compound; case; theory; remark; result
interstitial H near the Si(001)/Si₄O₅N₂ interface; 4.3 Å from interface 1 in a-Si₄O₅N₂, bonded to 1 N for q = +1 and to 1 Si for q = -1; HSE; "one site in one model; this method missed its lab check"; a_iso (1H, atom with the most spin, q = 0) 1456.9 MHz
interstitial H near the interface of HfO2/SiO2 on Si(001); 1.6 Å into the amorphous SiO2 from interface 1, the upper (001) face of Si against SiO2, bonded to 1 Si at charge +1, bonded to 1 Si at charge -1; HSE; "one site in one model; this method missed its lab check"; a_iso (1H, atom with the most spin, q = 0) 1452.8 MHz
hydrogen interstitial close to the amorphous Al₂O₃/amorphous InGa₃Zn₂O₈ interface; 5.5 Å from interface 2 in a-InGa₃Zn₂O₈, bonded to 1 O for q = +1 and to 2 Ga for q = -1; HSE; "one site in one model; this method missed its lab check"; a_iso (1H, atom with the most spin, q = 0) 1312.6 MHz
interstitial H near the Si(001)/Si₃N₄ interface; 4.3 Å from interface 2 in a-Si₃N₄, bonded to 1 N for q = +1 and to 1 Si for q = -1; HSE; "one site in one model; this method missed its lab check"; a_iso (1H, atom with the most spin, q = 0) 731.0 MHz
hydrogen interstitial close to the amorphous Al₂O₃/amorphous SiO₂ interface; 2.5 Å from interface 2 in a-Al₂O₃, bonded to 1 O for q = +1 and to 2 Al for q = -1; HSE; "one site in one model; this method missed its lab check"; a_iso (1H, atom with the most spin, q = 0) 476.6 MHz
V_O + 2 H near the a-Al₂O₃/a-InGaZn₄O₇ interface; 0.2 Å deep in a-Al₂O₃, measured from interface 1; HSE; "one site in one model; this method missed its lab check"; a_iso (1H, atom with the most spin, q = +1) 822.9 MHz
interstitial H near the interface of Al2O3 on GaN(0001); 3.7 Å into the amorphous Al2O3 from interface 1, the Ga face, (0001), of GaN against Al2O3, bonded to 1 O at charge +1, bonded to 2 Al at charge -1; HSE; "one site in one model; this method missed its lab check"; a_iso (1H, atom with the most spin, q = 0) 815.3 MHz
interstitial H near the interface of pseudomorphic Al0.25Ga0.75N on GaN(0001); 2.7 Å into the GaN from interface 1, the Ga face, (0001), of GaN against Al0.25Ga0.75N, bonded to 1 N at charge +1, bonded to 3 Ga at charge -1; HSE; "one site in one model; this method missed its lab check"; a_iso (1H, atom with the most spin, q = 0) 1198.6 MHz
hydrogen interstitial close to the amorphous HfO₂/amorphous InGa₃Zn₂O₈ interface; 4.9 Å from interface 1 in a-InGa₃Zn₂O₈, bonded to 1 O for q = +1 and to 1 Ga + 1 Zn for q = -1; HSE; "one site in one model; a charge may be bound only by the small cell; this method missed its lab check"; a_iso (1H, atom with the most spin, q = 0) 847.6 MHz
interstitial H at the interface between SiO₂ and Si₀.₇₅Ge₀.₂₅(001) strained to the Si lattice; 5.6 Å from interface 1 in a-SiO₂, bonded to 1 O for q = +1 and to 1 Si for q = -1; HSE; "one site in one model; this method missed its lab check"; a_iso (1H, atom with the most spin, q = 0) 1466.8 MHz
hydrogen interstitial close to the amorphous SiO₂/amorphous InGaZnO₄ interface; 4.0 Å from interface 2 in a-InGaZnO₄, bonded to 1 O for q = +1 and to 1 Ga for q = -1; HSE; "one site in one model; this method missed its lab check"; a_iso (1H, atom with the most spin, q = 0) 1152.8 MHz
interstitial H near the interface of SiO2 on Si(001) under 1.5% biaxial tension; 5.5 Å from interface 1 in a-SiO₂, bonded to 1 O for q = +1 and to 1 Si for q = -1; HSE; "one site in one model; this method missed its lab check"; a_iso (1H, atom with the most spin, q = 0) 1465.5 MHz
an O vacancy with added H near the interface of amorphous Al2O3 on bixbyite In2O3(001); 5.2 Å into the amorphous Al2O3 from interface 1; HSE; "one site in one model; the passivant doesn't stay bonded at the defect; this method missed its lab check"; a_iso (1H, atom with the most spin, q = +2) 1195.5 MHz
interstitial H near the interface of orthorhombic Hf0.5Zr0.5O2(100) on amorphous SiO2; 2.7 Å into the amorphous SiO2 from interface 2, bonded to 1 O at charge +1, bonded to 1 Si + 1 Zr at charge -1; HSE; "one site in one model; this method missed its lab check"; a_iso (1H, atom with the most spin, q = 0) 1452.8 MHz
interstitial H near the interface of amorphous Al2O3 on β-Ga2O3(-201); 1.2 Å from interface 2 in a-Al₂O₃, bonded to 1 O for q = +1 and to 1 Ga for q = -1; HSE; "one site in one model; this method missed its lab check"; a_iso (1H, atom with the most spin, q = 0) 1111.5 MHz
V_O + 2 H near the a-Al₂O₃/a-In₃GaZn₂O₈ interface; 5.2 Å deep in a-Al₂O₃, measured from interface 1; HSE; "one site in one model; this method missed its lab check"; a_iso (1H, atom with the most spin, q = +1) 1388.9 MHz